Simulation summary

| Crystal | Space group | System | Method | Remark | Result |
|---|---|---|---|---|---|
| CaF2 (111) surface | - | ligand transfer F* + Al(CH3)3 → CH3* + AlF(CH3)2, which hands CH3 to a top Ca atom (originally bonded to 7 F), surface area of 1.52 nm² per cell | r2SCAN+rVV10 | the ligand ends on another atom | zero-point vibrational energy correction to the overall reaction energy, separated reactants to separated products -0.02 eV |
| amorphous Al2O3 surface with OH at an areal density of 7.2 nm⁻² | - | Si atom (in Cl2HSi; bonded to H and 2 Cl, and to O of the surface) of reacted SiHCl3 (split into Cl2H2OSi (with OH from the slab, with no bond to the surface) and Cl (on Al)), coverage = 0.90/nm2 | HSE06 ΔSCF on r2SCAN+rVV10 geometries | not checked against measurements; one small patch, and a learned potential made the glass; the surface is metastable, as it has a lower form; other products may be lower | Si 2p3/2 core-level shift relative to Si bonded to H and 3 Cl in gas-phase SiHCl3 -1.53 eV |
| the reaction SiBr3CH3* → SiBr3* + CH3* on Si-terminated tetragonal MoSi2(112) | - | - | RPBE//rev-vdW-DF2 | - | transition-state energy referenced to the vapor-phase reactant 1.89 eV |
| organosilicate glass (SiCOH) with 25% of its bridges as Si-CH2-Si (Si32C16O48H32 model) | - | one HF molecule, passing through a ring of 7 Si and 7 O at one periodic cell's bottleneck, centred 2.42 Å from the nearest atom of the undisturbed structure, closest contact 1.59 Å between H of the gas and O of the glass | r2SCAN on r2SCAN+rVV10 geometries | not checked against measurements; the glass is a bond-switching model | gas permeation barrier, taken as the maximum insertion energy along the easiest path through the glass with respect to the free gas -0.08 eV; migration barrier from the lowest-energy site to the highest saddle point on the most favorable path through the glass 0.39 eV |
| β-Si3N4(0001) surface with 6.0 NH2/nm² and 6.0 NH/nm² | - | reaction N-H* + HfBr4 → N-HfBr3* + HBr (first ligand exchange), A = 1.50 nm² per surface cell | transition-state theory on rev-vdW-DF2//r2SCAN+rVV10 | r2SCAN+rVV10 missed its lab check on barriers; a lower path may exist; the products lie above the transition state | log₁₀ of the rate of crossing the barrier from the gas, per free site, in s⁻¹, at p = 1 Torr and T = 100 °C 2.9; log₁₀ of the rate of crossing the barrier from the gas, per free site, in s⁻¹, at p = 1 Torr and T = 200 °C 2.1; log₁₀ of the rate of crossing the barrier from the gas, per free site, in s⁻¹, at p = 1 Torr and T = 300 °C 1.6; log₁₀ of the rate of crossing the barrier from the gas, per free site, in s⁻¹, at p = 1 Torr and T = 400 °C 1.2 |
| CoAl | Pm-3m | free-standing 0.41 nm thick (111) film, 5 atomic layers, both faces Al-terminated, 300 K, current along [10-1] | RPBE on rescaled PBEsol geometries | not checked against measurements | ballistic conductance per unit width at E − EF = -0.2 eV 4.97 G₀/nm; ballistic conductance per unit width at E − EF = -0.1 eV 5.33 G₀/nm; ballistic conductance per unit width at E − EF = +0.1 eV 3.13 G₀/nm; ballistic conductance per unit width at E − EF = +0.2 eV 3.59 G₀/nm |
| glassy InGaZnO4 | - | O atom (bonded to 1 In, 1 Ga and 1 Zn; 3.39 Å from the defect) at interstitial H (charge -1; as a hydroxyl; nearest metals Ga at 2.2 Å, Ga at 2.5 Å, Ga at 2.7 Å, Zn at 2.8 Å and In at 3.0 Å) | HSE06 on r2SCAN geometries | such values missed their lab check; a learned potential made the glass; metals trap two of the electrons, and in HSE06 such forms are almost never as stable as charge +1; includes a lasting rearrangement of the glass; the sign means little, as η is near 1 | ¹⁷O QCC (C_Q) 2.82 MHz |
| F atom loss from gaseous MoHF2 to form MoHF | - | - | PBE0-D3(BJ)//ωB97X-D3(BJ) | not checked against measurements | bond strength (BDE, 0 K) 5.23 eV |
| the reaction CH2NH* → CH2N* + H* on Si-terminated Mo3Si(110) | - | - | harmonic transition-state theory on RPBE//rev-vdW-DF2 | - | log10 of the rate constant of the forward reaction in s⁻¹ at 200 °C -0.4; log10 of the rate constant of the forward reaction in s⁻¹ at 300 °C 2.0; log10 of the rate constant of the forward reaction in s⁻¹ at 400 °C 3.7; log10 of the reverse rate constant in s⁻¹ at 300 °C, per site at unit coverages 3.8; log10 of the reactive sticking coefficient at 300 °C -8.3 |
| F_O defect in a-In-Zn-O (In/Zn = 1/2) | - | on O site, pre-defect bond distances 1.99 Å to Zn and 2.17/2.19/2.35 Å to In, EC − EF = 0, w.r.t. ½F2 and ½O2 | HSE06 hybrid DFT | a learned potential made the glass; not checked against measurements; one site in one model | E_form, charge state +1 -1.46 eV; E_form, charge state -1 1.33 eV |
| one Ni atom on suspended single-layer 1H-MoS2 with two vertically aligned S vacancies, one per face | - | - | HSE06+rVV10 on r2SCAN+rVV10 geometries | not checked against measurements; the top is a crossing of two electronic states; assumes that the spin changes freely | Eb for penetration through the sheet, from the landing site 2.39 eV |
| rutile TiO2 codoped with 1 Al_Ti and 1 F_O per 8 f.u. | - | film orientation: (001), biaxial strain: 0%, space group: Cm, configuration: lowest in energy found, axes: ideal rutile with a ≤ b, conditions: single domain, 0 K, fixed strain | DFT-LDA | the same calculation in r2SCAN+rVV10 missed its lab check; r2SCAN+rVV10 missed a lab check of how strain shifts anatase's soft mode; undoped rutile TiO2 comes out much too soft | through-thickness polarization induced by a 1 MV/cm field (polarity with the stronger response) 9.83 μC/cm²; stored energy density at an out-of-plane field of 1 MV/cm in the softer direction 4.83 J/cm³ |